Calculated properties

| crystal | symmetry | system | theory | E_vac − E_F [eV] |
|---|---|---|---|---|
| MnRh5Al4(001) | P4/mmm | Mn-terminated, with Rh beneath | r2SCAN | 2.95 |